Ti5Zn3 [Cmmm] | HSE | energy of formation: -0.07 eV per atom
CdPb4Te5 [I4/mmm] | DFT-LDA | energy of formation: -0.33 eV per atom
Ba2MoAgO6 [C2/m] | DFT-LDA (remark: doubtful: it includes the strain energy of another functional's geometry) | energy of formation: -2.37 eV per atom
RuCuZn2 [R-3m] | DFT-LDA (remark: doubtful: it includes the strain energy of another functional's geometry) | energy of formation: -0.03 eV per atom